First-principles data

formula & theory & volume [Å³ per atom] \\
\hline
double perovskite NaBa2O6I & MACE-MPA-0 (machine-learned potential) & 15.2 \\